Computed values

the surface reaction SiH3SiH_ads → SiH3_ads + SiH_ads at the Ni/Si-terminated (111) surface of NiSi was studied in optB88-vdW//rev-vdW-DF2 (remark: the same calculation in rev-vdW-DF2 missed its lab check; the surface itself rearranges), where its activation energy from the adsorbed reactant equals 0.38 eV.

the surface reaction AlH(CH3)2_ads → AlH(CH3)_ads + CH3_ads at the Al/Ni-terminated (110) surface of NiAl was studied in optB88-vdW//rev-vdW-DF2 (remark: the same calculation in rev-vdW-DF2 missed its lab check), where its activation energy from the adsorbed reactant equals 0.43 eV and its apparent activation barrier, referenced to the gas-phase reactant equals -1.29 eV.

the reaction SiHCl* → SiH* + Cl* on Cu(111) was studied in optB88-vdW//rev-vdW-DF2 (remark: the same calculation in rev-vdW-DF2 missed its lab check), where its activation energy from the adsorbed reactant equals 0.33 eV.

Within RPBE//rev-vdW-DF2, dissociation of adsorbed cyclo[CCH(O)CH2CH2CCHCHCH] into cyclo[C(O)CCHCHCHCCH2CH2]* and H* on Rh(211) is found to have an activation energy from the adsorbed reactant of 0.66 eV.

the reaction Ta((CH3)3CN)(NH3)* → Ta((CH3)3CN)(NH2)* + H* on N-terminated ε-TaN(10-11) was studied in r²SCAN+rVV10//rev-vdW-DF2 (remark: the same calculation in rev-vdW-DF2 missed its lab check), where its activation energy from the adsorbed reactant equals 0.64 eV.

Within optB88-vdW//rev-vdW-DF2, the reaction BCl2* → BCl* + Cl* on Mo(111) (remark: the same calculation in rev-vdW-DF2 missed its lab check) is found to have an activation energy from the adsorbed reactant of 0.09 eV.

Within RPBE//rev-vdW-DF2, ring scission of cyclo[CCCCHCHCH]* giving the open chain CCHCHCHCC* on Al-terminated Al3Ti(110) (remark: the saddle has no imaginary mode on a rigid slab) is found to have an activation energy from the adsorbed reactant of 1.34 eV.

Within RPBE//rev-vdW-DF2, the reaction C2* → 2 C* on Si-terminated C54-TiSi2(111) is found to have an activation energy from the adsorbed reactant of 1.07 eV.